Relaxed structures from a DFT study of In on Al's site at the Al core of the 30° Shockley partial in AlAs (F-43m)

They can include metastable forms and reference structures, such as a clean host or a free molecule. Learned potentials proposed many of the starting structures, and made any amorphous part.

The defect in the dipole's cell (Al287As288In, charge +2), relaxed in r2SCAN:
576
Lattice="21.4726 -19.6914 0.9582 20.3661 19.6914 -0.876 0 0 16.0645" pbc="T T T"
As 12.512 9.414 -0.374
Al 14.85 10.221 -0.256
Al 28.765 10.241 -0.311
As 17.215 6.143 -0.203
As 24.183 6.135 -0.168
Al 19.537 6.954 -0.17
Al 26.488 6.959 -0.226
As 19.511 9.411 -0.188
As 26.462 9.41 -0.232
Al 21.83 10.226 -0.182
As 14.876 12.688 -0.236
As 21.833 12.684 -0.152
Al 17.21 13.503 -0.161
Al 24.147 13.501 -0.18
As 21.941 2.857 -0.083
Al 17.283 3.688 -0.134
Al 24.245 3.681 -0.108
As 17.274 15.968 -0.077
As 24.17 15.959 -0.107
Al 19.613 16.805 -0.052
Al 15.237 0.418 0.042
Al 22.068 0.403 0.045
As 12.993 -0.459 0.126
Al 26.903 -2.88 0.236
Al 13.015 -2.921 0.279
As 29.34 -6.959 0.389
As 31.696 -3.608 0.384
Al 10.742 -6.303 0.462
Al 31.67 -6.109 0.481
As 10.778 -3.894 0.468
As 8.401 -7.011 0.593
Al 6.102 -2.898 0.706
Al 34.078 -2.934 0.776
As 6.15 -0.427 0.845
Al 3.912 0.445 0.949
As 34.49 -0.497 1.092
As 41.282 -0.422 1.056
Al 38.991 0.419 1.111
As 4.237 2.887 1.199
Al 6.598 3.685 1.269
Al 34.624 3.813 1.428
As 6.653 6.145 1.372
In 32.258 0.643 1.482
As 34.607 6.243 1.492
As 32.279 3.185 1.64
Al 8.999 6.927 1.556
Al 11.344 10.249 1.613
As 11.44 2.819 1.664
As 13.706 6.138 1.711
Al 29.948 7.018 1.665
As 29.939 9.458 1.682
As 9.596 -0.613 1.753
Al 13.763 3.679 1.786
Al 27.692 3.708 1.828
As 20.704 6.135 1.847
As 27.658 6.158 1.78
Al 16.037 6.952 1.792
Al 23.017 6.953 1.838
As 16.021 9.413 1.765
As 22.989 9.408 1.823
Al 18.349 10.226 1.818
Al 25.302 10.224 1.783
As 18.365 12.688 1.848
As 25.297 12.678 1.811
As 18.455 2.863 1.897
As 25.41 2.86 1.909
Al 20.769 3.68 1.912
Al 20.689 13.508 1.867
As 20.741 15.969 1.948
Al 23.062 16.804 1.928
As 30.042 -0.477 2.049
Al 25.558 0.408 2.037
As 16.305 -0.413 2.104
As 23.26 -0.421 2.059
Al 11.786 0.405 2.054
Al 18.606 0.411 2.061
As 18.767 -16.812 2.188
Al 21.089 -15.981 2.157
As 21.147 -13.523 2.239
As 21.082 -3.688 2.186
Al 16.438 -2.869 2.211
Al 23.396 -2.876 2.194
Al 16.556 -12.66 2.292
Al 23.472 -12.707 2.251
As 16.54 -10.214 2.325
As 23.491 -10.246 2.281
Al 18.856 -9.408 2.281
Al 25.818 -9.439 2.328
As 18.826 -6.954 2.267
As 25.808 -6.976 2.302
Al 14.181 -6.16 2.348
Al 21.142 -6.144 2.252
As 14.139 -3.703 2.307
As 28.093 -3.706 2.287
Al 30.425 -2.908 2.341
Al 28.135 -6.172 2.375
Al 9.563 -3.013 2.393
As 30.493 -10.284 2.472
Al 11.894 -9.441 2.46
As 11.88 -6.997 2.494
As 32.836 -6.958 2.521
Al 7.238 -6.202 2.61
Al 35.183 -6.189 2.726
As 7.253 -3.753 2.664
Al 7.5 0.416 2.732
As 35.237 -3.718 2.81
Al 37.594 -2.899 2.896
As 2.845 -0.423 2.967
Al 0.558 0.422 3.021
As 37.802 -0.431 3.1
Al 35.545 0.459 3.157
As 7.819 2.825 3.262
As 35.679 2.905 3.42
Al 33.443 7.01 3.53
Al 10.189 3.589 3.606
As 10.181 6.073 3.593
As 12.512 9.411 3.644
Al 31.078 3.826 3.69
As 31.113 6.25 3.671
Al 12.51 6.933 3.697
Al 28.773 10.256 3.699
As 14.943 2.857 3.834
As 17.21 6.133 3.815
As 24.185 6.14 3.846
Al 19.534 6.95 3.848
Al 26.488 6.97 3.791
As 19.514 9.409 3.828
As 26.468 9.422 3.782
Al 14.847 10.223 3.763
Al 21.834 10.227 3.835
As 14.87 12.693 3.788
Al 24.163 13.511 3.835
As 21.942 2.859 3.929
As 28.844 2.893 3.85
Al 17.273 3.676 3.887
Al 24.241 3.686 3.908
As 21.846 12.688 3.864
Al 17.205 13.503 3.857
As 17.26 15.968 3.943
As 24.218 15.975 3.907
Al 22.086 0.405 4.049
Al 19.595 16.801 3.966
As 19.793 -0.419 4.062
As 26.701 -0.429 4.085
Al 15.083 0.41 4.079
Al 28.965 0.454 4.05
As 22.226 -16.809 4.16
Al 17.638 -15.97 4.213
Al 24.558 -15.982 4.174
As 17.607 -3.694 4.215
As 24.576 -3.697 4.225
Al 19.912 -2.873 4.185
As 12.747 -0.427 4.19
As 17.676 -13.513 4.29
As 24.627 -13.524 4.262
Al 19.997 -12.695 4.256
Al 26.961 -12.714 4.329
As 20.004 -10.237 4.287
As 26.992 -10.249 4.349
Al 15.378 -9.42 4.346
Al 22.326 -9.424 4.286
As 15.354 -6.97 4.339
As 22.307 -6.965 4.27
Al 24.63 -6.158 4.297
Al 17.663 -6.148 4.277
Al 12.957 -2.88 4.3
Al 26.896 -2.887 4.267
As 13.069 -10.246 4.436
As 29.335 -6.964 4.409
As 31.682 -3.627 4.415
Al 29.327 -9.443 4.458
Al 10.688 -6.142 4.485
Al 31.666 -6.126 4.504
As 10.644 -3.654 4.498
As 8.393 -6.987 4.606
Al 6.175 -2.897 4.718
Al 34.046 -2.897 4.805
As 6.437 -0.432 4.812
Al 4.098 0.414 4.936
As 34.297 -0.418 5.118
As 41.21 -0.425 5.077
Al 38.926 0.424 5.141
As 4.269 2.87 5.207
Al 6.617 3.675 5.268
As 6.663 6.138 5.377
Al 34.6 3.783 5.471
As 34.591 6.217 5.525
Al 9.005 6.928 5.566
Al 11.346 10.251 5.63
Al 32.245 0.674 5.672
As 11.397 2.789 5.705
As 32.269 3.052 5.68
As 13.694 6.119 5.731
Al 29.938 7.03 5.692
As 29.935 9.467 5.693
Al 13.74 3.653 5.812
As 27.649 6.163 5.796
Al 16.029 6.942 5.808
As 16.019 9.405 5.779
As 22.989 9.405 5.839
Al 18.347 10.222 5.832
Al 25.301 10.219 5.801
As 25.293 12.671 5.833
As 18.462 2.861 5.91
As 25.395 2.86 5.924
Al 20.774 3.679 5.928
Al 27.676 3.715 5.861
As 20.706 6.134 5.862
Al 23.019 6.95 5.855
As 18.367 12.685 5.86
Al 20.691 13.507 5.878
Al 23.067 16.809 5.928
Al 18.621 0.409 6.045
As 20.747 15.969 5.952
As 16.325 -0.42 6.057
As 23.226 -0.427 6.08
As 30.169 -0.419 6.08
Al 25.512 0.407 6.065
As 18.751 -16.81 6.211
Al 21.076 -15.979 6.176
As 21.074 -3.693 6.208
Al 16.438 -2.875 6.211
Al 23.387 -2.881 6.215
As 21.141 -13.521 6.257
Al 16.542 -12.675 6.316
Al 23.466 -12.699 6.269
As 16.532 -10.226 6.349
As 23.49 -10.24 6.298
Al 18.848 -9.415 6.301
Al 25.819 -9.432 6.347
As 18.82 -6.961 6.29
As 25.813 -6.968 6.321
Al 14.185 -6.166 6.348
Al 21.136 -6.15 6.273
As 14.14 -3.711 6.284
As 28.105 -3.686 6.31
Al 11.659 0.391 6.272
Al 11.893 -9.446 6.444
As 11.882 -7.003 6.439
Al 28.141 -6.158 6.396
Al 30.439 -2.883 6.377
As 30.496 -10.285 6.487
As 32.836 -6.957 6.543
Al 7.233 -6.214 6.638
Al 9.537 -3.01 6.631
Al 35.175 -6.161 6.742
As 7.232 -3.769 6.718
As 35.217 -3.684 6.832
Al 37.579 -2.887 6.913
As 2.868 -0.415 6.909
Al 0.573 0.422 6.985
Al 7.371 0.441 6.954
As 37.73 -0.42 7.122
Al 35.445 0.453 7.24
As 9.542 -0.605 7.254
As 7.783 2.86 7.3
As 35.664 2.9 7.46
Al 10.168 3.607 7.636
As 10.174 6.086 7.611
Al 33.427 7.024 7.556
Al 31.077 3.809 7.723
As 31.105 6.241 7.677
Al 12.508 6.938 7.713
As 12.513 9.415 7.661
Al 28.764 10.242 7.719
As 14.966 2.859 7.847
As 17.217 6.14 7.829
Al 26.486 6.959 7.817
As 19.513 9.409 7.844
As 26.461 9.41 7.802
Al 14.848 10.228 7.773
As 14.874 12.698 7.791
As 28.832 2.893 7.861
Al 17.285 3.686 7.899
Al 24.243 3.68 7.935
As 24.181 6.134 7.866
Al 19.539 6.952 7.863
Al 21.832 10.224 7.851
As 21.835 12.682 7.88
Al 17.21 13.508 7.867
Al 24.148 13.5 7.852
As 17.273 15.972 7.946
As 24.172 15.958 7.923
Al 28.946 0.45 8.042
As 21.94 2.855 7.951
Al 19.61 16.807 7.973
As 19.758 -0.416 8.087
As 26.682 -0.425 8.075
Al 15.239 0.417 8.074
Al 22.064 0.401 8.078
As 22.231 -16.811 8.166
Al 17.619 -15.975 8.238
Al 24.566 -15.984 8.176
As 17.589 -3.688 8.233
As 24.573 -3.698 8.24
Al 19.899 -2.871 8.203
As 12.995 -0.459 8.159
As 17.671 -13.518 8.31
As 24.63 -13.525 8.269
Al 19.99 -12.698 8.274
Al 26.967 -12.723 8.339
As 20.004 -10.241 8.304
Al 22.325 -9.426 8.304
As 22.307 -6.968 8.286
Al 24.629 -6.158 8.314
Al 17.651 -6.144 8.296
Al 13.015 -2.921 8.312
Al 26.89 -2.878 8.285
As 26.994 -10.255 8.363
Al 15.366 -9.414 8.365
As 15.338 -6.961 8.359
As 29.336 -6.963 8.427
As 31.689 -3.62 8.439
As 13.048 -10.22 8.454
Al 29.328 -9.443 8.473
Al 10.743 -6.304 8.494
Al 31.665 -6.112 8.521
As 10.778 -3.894 8.5
As 8.4 -7.011 8.622
Al 6.103 -2.898 8.737
Al 34.044 -2.827 8.842
As 6.153 -0.427 8.874
Al 3.916 0.446 8.976
As 41.26 -0.419 9.069
Al 38.961 0.417 9.124
As 34.179 -0.366 9.191
As 4.24 2.888 9.23
Al 6.6 3.686 9.301
As 6.655 6.146 9.404
Al 34.543 3.77 9.5
As 34.586 6.211 9.537
Al 9.001 6.929 9.588
Al 11.346 10.254 9.647
As 11.441 2.819 9.697
As 32.235 3.03 9.679
As 13.707 6.137 9.743
Al 29.942 7.027 9.705
As 29.936 9.466 9.711
As 9.597 -0.613 9.785
Al 13.764 3.678 9.819
As 27.657 6.153 9.817
Al 16.038 6.952 9.822
As 16.022 9.413 9.791
Al 18.35 10.227 9.848
Al 25.302 10.224 9.818
As 25.297 12.678 9.844
As 18.456 2.862 9.931
As 25.412 2.86 9.948
Al 20.771 3.679 9.948
Al 27.703 3.698 9.896
As 20.705 6.135 9.881
Al 23.018 6.952 9.874
As 22.99 9.408 9.856
As 18.366 12.689 9.875
Al 20.689 13.509 9.896
As 30.073 -0.436 10.017
As 20.742 15.97 9.973
Al 23.062 16.805 9.956
As 16.306 -0.413 10.137
As 23.245 -0.424 10.094
Al 11.787 0.405 10.086
Al 18.608 0.41 10.095
Al 25.54 0.406 10.083
As 18.758 -16.815 10.22
Al 21.08 -15.982 10.186
As 21.076 -3.692 10.219
Al 16.438 -2.869 10.244
Al 23.389 -2.879 10.23
As 21.144 -13.525 10.27
Al 16.532 -12.678 10.332
Al 23.469 -12.707 10.283
As 23.49 -10.247 10.314
Al 18.847 -9.416 10.315
As 18.821 -6.961 10.3
As 25.807 -6.975 10.336
Al 21.137 -6.149 10.286
As 14.14 -3.703 10.339
As 28.09 -3.699 10.324
Al 32.203 0.677 10.335
As 16.531 -10.227 10.359
Al 25.817 -9.437 10.361
Al 14.181 -6.16 10.38
Al 28.134 -6.161 10.41
Al 9.564 -3.013 10.425
Al 30.408 -2.85 10.369
As 30.495 -10.283 10.505
Al 11.892 -9.44 10.494
As 11.879 -6.996 10.526
As 32.84 -6.954 10.556
Al 7.237 -6.201 10.641
Al 35.183 -6.166 10.747
As 7.253 -3.752 10.696
As 35.242 -3.697 10.823
Al 7.5 0.415 10.764
Al 37.599 -2.886 10.919
As 2.845 -0.423 10.989
Al 0.559 0.423 11.033
As 37.812 -0.428 11.111
Al 35.519 0.39 11.184
As 7.819 2.824 11.295
As 35.668 2.865 11.454
Al 10.189 3.589 11.638
As 10.181 6.073 11.625
Al 33.432 7.014 11.565
Al 31.136 3.84 11.722
As 31.103 6.268 11.699
Al 12.511 6.934 11.729
As 12.513 9.411 11.676
Al 28.772 10.26 11.731
As 17.21 6.135 11.846
Al 26.492 6.967 11.827
As 26.468 9.421 11.816
Al 14.849 10.222 11.788
As 14.874 12.689 11.802
As 14.943 2.857 11.867
As 28.889 2.866 11.883
Al 17.273 3.677 11.919
Al 24.247 3.684 11.946
As 24.187 6.139 11.881
Al 19.534 6.951 11.881
As 19.513 9.411 11.86
Al 21.833 10.229 11.867
As 21.844 12.691 11.895
Al 17.207 13.504 11.884
Al 24.161 13.513 11.868
As 24.215 15.977 11.938
As 21.946 2.859 11.966
As 17.267 15.966 11.965
Al 19.599 16.802 11.992
As 19.793 -0.418 12.098
As 26.697 -0.423 12.115
Al 15.084 0.41 12.112
Al 22.087 0.406 12.089
Al 28.992 0.395 12.061
As 22.226 -16.809 12.186
Al 17.609 -15.981 12.242
Al 24.558 -15.981 12.202
As 17.607 -3.693 12.248
Al 19.912 -2.873 12.219
As 12.747 -0.426 12.223
As 17.672 -13.521 12.321
As 24.629 -13.522 12.293
Al 19.99 -12.699 12.286
As 20.002 -10.24 12.319
Al 22.324 -9.425 12.318
As 22.305 -6.966 12.302
Al 24.629 -6.158 12.33
Al 17.663 -6.148 12.31
As 24.573 -3.699 12.258
Al 12.957 -2.879 12.332
Al 26.89 -2.875 12.299
Al 26.963 -12.711 12.361
As 26.996 -10.245 12.381
Al 15.378 -9.418 12.379
As 15.354 -6.968 12.372
As 29.344 -6.953 12.439
As 31.706 -3.593 12.43
As 13.07 -10.242 12.469
Al 29.331 -9.433 12.488
Al 10.687 -6.14 12.517
Al 31.672 -6.092 12.528
As 10.644 -3.652 12.53
As 8.392 -6.983 12.638
Al 6.173 -2.897 12.75
Al 34.089 -2.863 12.834
As 6.433 -0.432 12.843
Al 32.292 0.68 12.939
Al 4.093 0.414 12.965
As 41.239 -0.426 13.096
Al 38.961 0.422 13.14
As 34.434 -0.443 13.228
As 4.266 2.87 13.237
Al 6.616 3.675 13.3
As 6.663 6.139 13.408
Al 34.579 3.78 13.483
As 34.6 6.219 13.55
Al 9.004 6.929 13.597
As 11.396 2.789 13.738
As 32.293 3.012 13.697
Al 29.937 7.043 13.712
As 29.933 9.477 13.726
Al 11.345 10.255 13.659
Al 13.739 3.653 13.844
As 13.694 6.119 13.763
As 27.657 6.153 13.827
Al 16.028 6.943 13.839
As 16.017 9.406 13.809
Al 25.301 10.221 13.833
As 18.461 2.863 13.943
Al 27.707 3.696 13.87
As 20.706 6.135 13.895
Al 23.019 6.952 13.886
As 22.989 9.407 13.872
Al 18.346 10.224 13.864
As 18.365 12.686 13.892
As 25.291 12.673 13.865
Al 20.689 13.509 13.91
As 25.413 2.861 13.959
Al 20.774 3.68 13.96
As 20.744 15.971 13.985
Al 23.065 16.81 13.961
As 16.326 -0.419 14.091
As 23.236 -0.424 14.12
As 30.305 -0.356 14.071
Al 18.621 0.411 14.079
Al 25.527 0.406 14.094
As 18.757 -16.81 14.229
Al 21.078 -15.977 14.202
As 21.076 -3.691 14.242
Al 16.439 -2.873 14.243
Al 23.389 -2.878 14.246
As 21.145 -13.519 14.285
Al 16.544 -12.672 14.344
Al 23.469 -12.696 14.299
As 23.494 -10.237 14.329
Al 18.851 -9.412 14.333
As 18.822 -6.958 14.322
Al 21.138 -6.147 14.304
As 14.141 -3.709 14.316
As 28.126 -3.672 14.331
Al 11.657 0.391 14.304
As 16.536 -10.222 14.38
Al 25.823 -9.427 14.378
As 25.821 -6.962 14.35
Al 14.186 -6.163 14.379
Al 28.15 -6.143 14.421
Al 30.449 -2.806 14.367
As 30.496 -10.283 14.517
Al 11.893 -9.44 14.473
As 11.882 -6.999 14.471
As 32.838 -6.952 14.566
Al 7.233 -6.214 14.672
Al 9.536 -3.009 14.663
Al 35.188 -6.19 14.765
As 7.23 -3.769 14.751
As 35.252 -3.728 14.838
Al 37.602 -2.893 14.942
As 2.869 -0.414 14.943
Al 0.574 0.423 15.019
Al 7.367 0.44 14.986
As 37.854 -0.434 15.151
Al 35.6 0.451 15.186
As 9.539 -0.604 15.286
As 7.78 2.859 15.332
As 35.693 2.9 15.463
As 10.173 6.085 15.643
Al 33.435 7.034 15.568
Al 10.166 3.607 15.668
Al 31.103 3.827 15.67
As 31.111 6.257 15.696
Al 12.507 6.937 15.745
As 14.965 2.86 15.879
As 28.864 2.891 15.893
Al 29.001 0.441 15.998
As 19.762 -0.414 16.121
As 26.725 -0.423 16.104
As 22.231 -16.809 16.196
Al 24.565 -15.984 16.208
Al 19.901 -2.868 16.235
Al 17.639 -15.97 16.26
As 17.683 -13.512 16.337
As 24.631 -13.524 16.3
Al 20 -12.694 16.303
As 20.01 -10.236 16.335
Al 22.33 -9.422 16.335
As 22.312 -6.964 16.317
Al 24.634 -6.155 16.343
Al 17.654 -6.141 16.327
As 17.591 -3.685 16.266
As 24.583 -3.694 16.27
Al 26.968 -12.722 16.37
As 26.996 -10.253 16.394
Al 15.37 -9.409 16.394
As 15.34 -6.956 16.39
As 13.052 -10.212 16.483
Al 29.33 -9.441 16.502
